Crystal	Symmetry	System	Method	Remark	Result
MeCp-precovered Ru(0001) (1.9 ligands/nm²) with adsorbed COOH	-	1.59 nm² cell	rev-vdW-DF2	-	shortest O–Ru bond length between adsorbate and surface 2.22 Å; shortest C–Ru bond length between adsorbate and surface 2.01 Å; max. O-C bond length (adsorbate) 1.35 Å; d(O–H) in the adsorbate 0.98 Å
MgF2	P4_2/mnm	rutile-type structure, in tension along [001], other stresses relaxed	r2SCAN	-	transverse strain perpendicular to the loading direction and to [100] at 15% tensile strain -3.5 %; transverse strain perpendicular to the loading direction and to [100] at 17.5% tensile strain -4.0 %
reaction Co(EtCp)* + H* → Co* + EtCpH* on Co/Si-terminated CoSi2(110)	-	EtCpH: 1-ethylcyclopentadiene	optB88-vdW//rev-vdW-DF2	the same calculation in rev-vdW-DF2 missed its lab check	activation barrier with respect to the separately adsorbed reactants 1.02 eV
reaction Ni(Me-amd)2* → Ni(CH3NC(CH3)NCH2)(Me-amd)* + H* on Al/Ni-terminated NiAl(110) precovered with 2.4 Me-amd per nm²	-	1.64 nm² cell, Me-amd: N,N'-dimethylacetamidinate	harmonic transition-state theory on optB88-vdW//rev-vdW-DF2	the same calculation in rev-vdW-DF2 missed its lab check on clean surfaces' barriers; an adsorbed state may be short-lived; may be too fast, as any rise to the separated fragments isn't counted	base-10 logarithm of the forward reaction rate constant in s⁻¹ at 200 °C -0.3; base-10 logarithm of the forward reaction rate constant in s⁻¹ at 300 °C 2.0; base-10 logarithm of the forward reaction rate constant in s⁻¹ at 400 °C 3.6
amorphous Ga-Zn oxide (Ga:Zn = 1:5)	-	O atom (bonded to 1 Ga and 2 Zn; 3.08 Å from the defect) at an O vacancy holding one H (charge -1; as H on metal; the missing O was bonded to 1 Ga and 3 Zn; nearest metals Ga at 1.7 Å, Zn at 1.8 Å, Zn at 2.3 Å, Zn at 2.6 Å and Zn at 3.1 Å)	r2SCAN	such values missed their lab check; a learned potential made the glass; it may ionize in a larger cell; metals trap two of the electrons, and in HSE06 such forms are almost never as stable as charge +1	¹⁷O QCC (C_Q) -5.36 MHz; EFG tensor asymmetry 0.72
Ta4N3	I4/mmm	interstitial germanium (Ge_i) diffusion, vacancy-ordered rock-salt structure	PBEsol on r2SCAN geometries	not checked against measurements; a lower path may be missing	migration energy in the (001) plane 4.65 eV; Em (3D), upper bound 5.93 eV; formation energy of the highest transition state for Ge migration, referenced to bulk Ge 8.86 eV
Mo3Si	Pm-3n	free-standing 0.64 nm diameter [110] nanowire, 15 atoms per repeat, as Mo11Si4	r2SCAN	magnetic here, unlike the bulk, perhaps spuriously	average relaxation-induced bond strain with respect to the ideal as-cut geometry -3.3 %; greatest width of the nanowire between atomic centres 5.2 Å
second transition state in the aqueous oxidation of the Si-H bond of Si(SiH3)F2-H (a cluster model of silicon) by ClO⁻	-	3 further explicit waters, etchant at 1 mol/L, multistep oxidation; at this point: H-O forms, Si-H breaks and O-Cl breaks	B3LYP-D4/C-PCM	-	Si–H distance to the leaving group 1.587 Å; imaginary frequency (absolute value) 422 cm^-1
non-crystalline In2O3	-	O atom (bonded to 3 In; 3.46 Å from the defect) at two interstitial H from a split H2 (charge 0; as one H on metal and a hydroxyl; the metals nearest to either H are In at 1.7 Å, In at 2.7 Å, In at 2.8 Å, In at 2.9 Å and In at 3.2 Å)	r2SCAN	not checked against measurements; a learned potential made the glass; includes a lasting rearrangement of the glass; with the core hole its sign may differ	initial-state oxygen 1s core-electron binding energy minus its mean value in the film without defects 0.12 eV; initial-state O 1s core-level shift (CLS) from the same atom's binding energy in the pristine structure -0.13 eV
gaseous n-C5H12	-	name: pentane	binary-encounter-Bethe (BEB) theory on G0W0 levels//ωB97X-D3(BJ)	not checked against measurements	rate coefficient for ionization by electron impact (Maxwell–Boltzmann distribution, k_BT_e = 2 eV) 2e-16 m³/s; rate coefficient for ionization by electron impact (Maxwell–Boltzmann distribution, k_BT_e = 3 eV) 2.1e-15 m³/s; rate coefficient for ionization by electron impact (Maxwell–Boltzmann distribution, k_BT_e = 5 eV) 1.7e-14 m³/s; rate coefficient for ionization by electron impact (Maxwell–Boltzmann distribution, k_BT_e = 10 eV) 9.8e-14 m³/s
IrO2	P4_2/mnm	tin at the iridium position	RPBE on r2SCAN geometries	not checked against measurements	defect formation energy of dissolved Sn, chemical potentials fixed by bulk Sn and bulk Ir -1.96 eV
interstitial H in the near-interface region of the HfO2/Ga-terminated GaAs(001) system	-	2.5 Å into the GaAs from interface 2, the lower cation-terminated (001) face of GaAs against HfO2, bonded to 1 As at charge +1, bonded to 1 Ga at charge -1	HSE06	one site in one model	net spin moment, q = 0 1 μB; nearest-neighbour distance of the H atom (H–Ga), q = 0 1.669 Å; q_IAO(H), charge state 0 -0.08 e; Hirshfeld spin on the main spin-bearing atom, As, q = 0 0.44 μB